First-principles data

Task: estimate the BEEF-vdW result for HfMn2Ga5 [I4/mmm, tetragonal] (without spin polarization) (remark: doubtful: it includes the strain energy of another functional's geometry).
Answer: total energy relative to the ferromagnetically initialized calculation 626.5 meV per Mn atom

Q: What does DFT-LDA give for MnZnS2 [P3m1] (spins alternating (10-11) planes) (remark: doubtful: it includes the strain energy of another functional's geometry)?
A: The total energy relative to the ferromagnetically initialized calculation is -293.4 meV per Mn atom.

Q: What does r²SCAN-L give for MnGaGe [P4/nmm, tetragonal] (without spin polarization) (remark: doubtful: it includes the strain energy of another functional's geometry)?
A: The total energy relative to the ferromagnetically initialized calculation is 440.5 meV per Mn atom.

Task: estimate the HSE06 hybrid DFT result for Mn3Al2B2 [Cmmm, orthorhombic] (without spin polarization) (remark: doubtful: it includes the strain energy of another functional's geometry).
Answer: total energy relative to the ferromagnetically initialized calculation 507.7 meV per Mn atom

Q: What does RPA@r²SCAN give for Na2MnF6 [P-31m, trigonal] (without spin polarization)?
A: The total energy relative to the ferromagnetically initialized calculation is 1617 meV per Mn atom.

Q: What does HSE06 hybrid DFT give for Sc5MnPd4 [P4/mmm, tetragonal] (without spin polarization) (remark: doubtful: it includes the strain energy of another functional's geometry)?
A: The total energy relative to the ferromagnetically initialized calculation is 1207 meV per Mn atom.

Task: estimate the r²SCAN+rVV10 result for Sc2MnTeO8 [Cmmm, orthorhombic] (without spin polarization).
Answer: total energy relative to the ferromagnetically initialized calculation 1877 meV per Mn atom

Q: What does r2SCAN meta-GGA give for Mn2Pd4SiGe [Amm2] (spins alternating (110) planes) (remark: doubtful: it includes the strain energy of another functional's geometry)?
A: The total energy relative to the ferromagnetically initialized calculation is 60.69 meV per Mn atom.

Q: What does PBEsol0 give for PbMn2F6 [P-31m] (spins alternating (11-20) planes) (remark: doubtful: it includes the strain energy of another functional's geometry)?
A: The total energy relative to the ferromagnetically initialized calculation is 0.91 meV per Mn atom.

Task: estimate the MS-B86bl result for Ta2MnS2Se4 [P3m1, trigonal] (without spin polarization) (remark: doubtful: it includes the strain energy of another functional's geometry).
Answer: total energy relative to the ferromagnetically initialized calculation 822.8 meV per Mn atom

Q: What does r2SCAN meta-GGA give for MgMn4Se2Te3 [I-4m2, tetragonal] (without spin polarization) (remark: doubtful: two programs disagree under PBEsol)?
A: The total energy relative to the ferromagnetically initialized calculation is 2646 meV per Mn atom.

Q: What does r2SCAN meta-GGA give for Sr2MnGe2OS6 [P-42_1m, tetragonal] (without spin polarization)?
A: The total energy relative to the ferromagnetically initialized calculation is 3162 meV per Mn atom.